DFT results

With r2SCAN, we obtain for Au2 Sn1 Ti1 (P4/mmm) a 5p orbital population per Sn atom (occupied states) of 3.0 and a Sn 5p-band center vs. EF (occupied states) of -3.76 eV.